DFT results

With r2SCAN meta-GGA, we obtain for BaCu2Te2 [Pnma] (remark: doubtful: it includes the strain energy of another functional's geometry) a formation energy from the elements of -0.9 eV/atom. Calculations on Al8N2P4SbAs [Fmm2] with r2SCAN meta-GGA yield a mean atomic volume of 18 Å³/atom. With r2SCAN+D3(BJ), we obtain for Se-site As (site 4 of 4) in Cd3Zn5Se4Te4 [R3m] (substitution level 1/12) (remark: doubtful: it includes the strain energy of another functional's geometry) an energy of substitution of 1.8 eV. With rev-vdW-DF2, we obtain for Ge2ZnO2Br2 [P-1] a mean atomic volume of 19 Å³/atom. With optPBE-vdW, we obtain for the (010) surface of Ti2N2S [Cmc21] (5.9 Å film) (remark: doubtful: it includes the strain energy of another functional's geometry) a surface energy per unit area of 1.3 J m-2. With r2SCAN meta-GGA, we obtain for InGa4Te7 [Pmn2_1] a lattice parameter a of 17.24 angstrom, a lattice constant b of 7.033 angstrom and a cell length c of 6.887 angstrom. With HLE16, we obtain for As substituting for Si (next to 4 Sn) in Sn5GeSi4 [Cm] (1 in 12) a calculated energy gap between occupied and unoccupied states of 0.000 eV. With r2SCAN+SOC, we obtain for Cs2SnCl4Br2 [I4/mmm] an electron band mass of 0.59 mₑ. With r2SCAN+rVV10, we obtain for CaPdIn5 [P4/mmm] an average DOS within approximately ±0.4 eV of the Fermi level of 0.320 states/eV per atom. Calculations on a neutral In-on-Ga antisite (site 1 of 2) in InGa2AlP4 [I-4] (40 atoms per supercell, pure elements as reference) with HSE06 hybrid DFT (remark: doubtful: it includes the strain energy of another functional's geometry) yield a formation enthalpy of 0.5 eV. With r2SCAN meta-GGA, we obtain for Sc3RuPd2(101) [P4/mmm] (film 9.2 angstroms in thickness) an average DOS within approximately ±0.2 eV of the Fermi level of 0.604 states/eV per atom. With DFT-LDA, we obtain for AlB2-type CrB2 a total magnetic moment per atom of 0.1 Bohr magnetons per atom. With r2SCAN meta-GGA, we obtain for Sc substituting for Ta in TiTaMo2 [P4/mmm] (1 in 8) an average DOS within approximately ±0.4 eV of the Fermi level of 1.241 states/eV per atom. Calculations on a neutral H vacancy (14-fold site) in Sr7H12Br2 [P-6] (63-atom cell) with r2SCAN meta-GGA yield a calculated max. energy gap near EF of 2.319 eV and a calculated energy gap between occupied and unoccupied states of 1.176 eV. With DFT (PBEsol), we obtain for a neutral C vacancy in Sc4CNSe2 [P2/m] (cell size N_atoms = 32) an average DOS within approximately ±0.4 eV of the Fermi level of 0.333 states/eV per atom. Calculations on MnFe4Ni5(110) [P4/m] (film 3.9 angstroms in thickness) with PBEsol+DMFT yield a largest lasting magnetic moment of any d shell in the paramagnetic regime of 3.450 Bohr magnetons and a largest equal-time local magnetic moment of any d shell of 3.619 Bohr magnetons. With HSE06 hybrid DFT, we obtain for Pt8Ag(0001) [P-31m] (film 20.4 angstroms in thickness) a vacuum work function of 5.8 eV. Calculations on La2Y2Ge2O(100) [I4/mmm] (film 6.8 angstroms in thickness) with HISS yield a vacuum work function of 3.2 eV. Calculations on BaCaZnIn(110) [F-43m] (film 13.9 angstroms in thickness) with BEEF-vdW yield a calculated band gap Eg of 0.0 eV. With DFT (PBEsol), we obtain for CaNbIr2Al(100) [I-4m2] (film 4.1 angstroms in thickness) a surface energy per unit area of 1.7 J m-2. Calculations on the (001) surface of BaCuSi [P213] (13.1 Å film) with OFR2 yield an average DOS within approximately ±0.2 eV of the Fermi level of 0.626 states/eV per atom. Calculations on Ga-site Mo in Ga2Te5 [I4/m] (substitution level 1/8) with r2SCAN meta-GGA yield a lattice parameter a of 8.128 angstrom, a cell length c of 6.983 angstrom, an average of the 4 shortest interatomic distances from the doping site of 2.636 angstrom and a relative change in mean atomic volume of 0.451 %. With DFT-LDA, we obtain for neutral interstitial H in GeSi5 [C222] (cell size N_atoms = 48) a calculated max. energy gap near EF of 0.396 eV and a calculated energy gap between occupied and unoccupied states of 0.000 eV. With r2SCAN meta-GGA, we obtain for In2HfO5 [Cmcm] an electron band mass of 0.34 mₑ.